formula; case; method; remark; Φ_n (P pointing away from the interface) [eV]; electron Schottky barrier height with polarization pointing toward the interface [eV]; hole Schottky barrier height with polarization pointing away from the interface [eV]; depth of the valence-band maximum below the electrode Fermi level (P toward the interface) [eV]
a shorted capacitor of tetragonal (P4mm) KNbO3 (001) between Ag(001) electrodes; 17 cation planes thick, ending in NbO2, fcc Ag strained to fit the film, abrupt single-domain model, polarity named as it started; RPBE on r2SCAN+rVV10 geometries; "the same calculation in HSE06 missed its lab check; the film lost most of its polarization as it relaxed; sensitive to the k-mesh; carriers spilled into the film in r2SCAN+rVV10, so barriers and fields reflect a pinned band edge, not the interface; rough, as the potential in the film isn't linear"; -0.49; -0.45; 2.09; 2.05
tetragonal (P4mm) BaTiO₃(001) sandwiched between short-circuited Al(001) electrodes; 16 cation planes thick, ending in TiO2 below and BaO above, fcc Al strained to fit the film, abrupt single-domain model, polarized toward the top interface, polarity named as it started; spin-polarized r2SCAN+rVV10 on geometries relaxed without spin; "the same calculation in HSE06 missed its lab check; the film lost most of its polarization as it relaxed; an electrode reconstructed; carriers spilled into the film in r2SCAN+rVV10, so barriers and fields reflect a pinned band edge, not the interface; rough, as the potential in the film isn't linear"; -0.19; -0.55; 2.34; 2.70
shorted ferroelectric capacitor with P4mm BaTiO₃(001) meeting the terminal Ru plane of RuAl(001) at both interfaces; 16 cation planes thick, ending in TiO2 below and BaO above, CsCl-type RuAl strained to fit the film, abrupt single-domain model, polarized away from the top interface; TASK on r2SCAN+rVV10 geometries; "the same calculation in HSE06 missed its lab check; the electrode is strained by up to 5.9%; carriers spilled into the film in r2SCAN+rVV10, so barriers and fields reflect a pinned band edge, not the interface"; -0.10; -0.01; 2.72; 2.63
ferroelectric Pca2_1 HfO₂(111) film sandwiched between N-terminated WN(0001) electrodes under short-circuit conditions; 6 cation planes thick, NiAs-type WN strained to fit the film, abrupt single-domain model, polarization counted from cubic fluorite; RPBE on r2SCAN+rVV10 geometries; "the same calculation in HSE06 missed its lab check; the electrode is strained by up to 5.0%; an electrode reconstructed"; 1.89; 2.71; 2.64; 1.83
polar Pca2_1 Hf₀.₅Zr₀.₅O₂(001) slab between the (110) faces of two tungsten electrodes shorted together; 8 cation planes thick, ordered alloy, bcc W strained to fit the film, abrupt single-domain model, polarization counted from cubic fluorite, with 1/2 O removed for each outermost cation at its top interface, polarized toward the top interface; PBEsol with a finer k-mesh on r2SCAN+rVV10 geometries; the same calculation in HSE06 missed its lab check; 1.31; 0.88; 2.74; 3.17
tetragonal (P4mm) PbTiO₃(001) sandwiched between short-circuited V(001) electrodes; 17 cation planes thick, ending in TiO2, bcc V strained to fit the film, abrupt single-domain model; HSE06 band edges on the r2SCAN+rVV10 line-up; "this method missed its lab check; the electrode is strained by up to 7.9%; sensitive to the k-mesh; carriers spilled into the film in r2SCAN+rVV10, so barriers and fields reflect a pinned band edge, not the interface"; 0.46; 0.18; 2.43; 2.70
P4mm KNbO₃(001) slab between two IrO₂-terminated SrIrO₃(001) electrodes held at the same potential; 17 cation planes thick, ending in KO, cubic perovskite SrIrO3 strained to fit the film, abrupt single-domain model; RPBE on r2SCAN+rVV10 geometries; "the same calculation in HSE06 missed its lab check; sensitive to spin; a band edge may be pinned at the Fermi level"; 1.04; 0.18; 0.60; 1.45
Pt(111)/wz-Al₀.₆₇Sc₀.₃₃N(0001)/Pt(111) heterostructure under short-circuit conditions; 8 cation planes thick, ordered alloy with zigzag chains of the rarer cation, fcc Pt strained to fit the film, single domain, with 1 N added for each outermost cation at its top interface, polarized toward the top interface; TASK on r2SCAN+rVV10 geometries; the same calculation in HSE06 missed its lab check; 2.24; 2.20; 1.64; 1.68
a shorted capacitor of wurtzite AlN (0001) between O-ended IrO2(101) electrodes; 8 cation planes thick, rutile IrO2 strained to fit the film, single domain; r2SCAN+rVV10; "the same calculation in HSE06 missed its lab check; an electrode reconstructed; an interface reacted"; 3.45; 3.04; 1.46; 1.87
a shorted capacitor of wurtzite Al0.67Sc0.33N (0001) between Ti-ended TiN(111) electrodes; 16 cation planes thick, ordered alloy with zigzag chains of the rarer cation, rock-salt TiN strained to fit the film, abrupt single-domain model; HSE06 band edges on the r2SCAN+rVV10 line-up; "this method missed its lab check; the electrode is strained by up to 5.6%"; 0.98; 2.10; 3.28; 2.16
polar Pca2_1 HfO₂(001) slab between the (111) faces of two platinum electrodes shorted together; 8 cation planes thick, fcc Pt strained to fit the film, abrupt single-domain model, polarization counted from cubic fluorite; LDA on r2SCAN+rVV10 geometries; "the same calculation in HSE06 missed its lab check; the electrode is strained by up to 6.2%; an electrode reconstructed"; 2.66; 2.88; 1.66; 1.43
a shorted capacitor of polar (Pca21) ZrO2 (111) between Mo(111) electrodes; 6 cation planes thick, bcc Mo strained to fit the film, abrupt single-domain model, polarization counted from cubic fluorite; r2SCAN+rVV10; "the same calculation in HSE06 missed its lab check; the electrode is strained by up to 6.8%"; 0.75; 1.11; 3.65; 3.30